Compound & Symmetry & System & Theory & Result \\
\hline
Au3Y & Pmmn, no. 59 & (011) facet & DFT (r2SCAN) & work function φ 4.67 eV \\
Ir5Ce2Ba & R-3m, no. 166 & spin-unpolarized & DFT (r2SCAN) & D_calc 11.03 g cm⁻³; energy of cohesion 6.30 eV atom⁻¹; electronic density of states at the Fermi level N(EF) 1.393 per eV per atom \\
Ga5Cd5Zr16N8 & R3m, no. 160 & - & DFT (r2SCAN) & modulus of rigidity 81 GPa; Young's modulus of elasticity 203 GPa \\
Ta6W5Bi2 & I4/mmm & - & DFT (r2SCAN) & D_calc 16.17 g cm⁻³; signed distance to the hull of all other phases (positive above) 58 meV per atom; energy of cohesion 7.11 eV atom⁻¹; electronic density of states at the Fermi level N(EF) 0.65 per eV per atom \\
Pt2CoGa & I4/mmm & (213) surface & DFT (r2SCAN) & specific surface energy 1.79 J m-2 \\
quaternary Heusler AlCoFeTi & - & - & r2SCAN+rVV10 & incompressibility 211 GPa \\
La2OsO5 & I4/m & - & DFT-PBEsol & net magnetization 0.00 μ_B/atom \\
Al3OsZr2 & P6_3/mmc, no. 194 & - & DFT (r2SCAN) & incompressibility 156 GPa \\
Sr5Sb2As & Pnma, no. 62 & - & r2SCAN+rVV10 & incompressibility 36 GPa \\
Zr2N2Te & P2_1/m, no. 11 & - & r2SCAN+D4 & incompressibility 109 GPa \\
HfAlAcCaO6 & Pc, no. 7 & - & DFT (r2SCAN) & self-trapping energy of the hole polaron 0.57 eV; position of the hole polaron level relative to the valence band edge 1.64 eV \\
Mn2Ni5O8 & Immm, no. 71 & - & r2SCAN+U & enthalpy of formation -1.47 eV atom⁻¹ \\
Ni2Cu2Zn3Ge & Pn-3m & - & r2SCAN+rVV10 & net magnetization 0.00 μ_B/atom \\
VZnBiCaO6 & P2_1, no. 4 & - & hybrid DFT (HSE06) & theoretical band gap Eg 3.01 eV \\
Rb3ThSbO6 & R-3c & - & DFT (r2SCAN) & net magnetization 0.00 μ_B/atom \\
Tc7U4Ge6 & Im-3m, no. 229 & - & DFT (r2SCAN) & D_calc 11.95 g cm⁻³; signed distance to the hull of all other phases (positive above) -114 meV per atom; energy of cohesion 5.71 eV atom⁻¹; electronic density of states at the Fermi level N(EF) 0.50 per eV per atom \\